First-principles data

We ran hybrid DFT (HSE06) on Cl interstitial in amorphous In-Ga-Zn-O (In:Ga:Zn = 2:1:2) (at a site where it rests at charge -1 as a chloride ion, with Cl bonded to Zn at 2.42 Å, In at 2.62 Å, In at 2.72 Å, Zn at 2.84 Å, Fermi level at the conduction band minimum, against ½Cl2) (remark: a learned potential made the glass; not checked against measurements; one site in one model) and found that its defect formation energy, q = -1 is -0.88 eV.